Computed values

Crystal  Case  Theory  Remark  Electron optical mass [m0]  Bare free-carrier plasmon energy [eV]
InGaZnO4 (R3m) with Sn on 25% of the In sites (3.1×10²¹ cm⁻³)  crystal with Ga and Zn in separate layers, periodic array of neutral dopants, at the undoped r2SCAN lattice, no spin-orbit coupling  DFT (r2SCAN)  the same calculation in HSE06 missed its lab check  0.658  2.53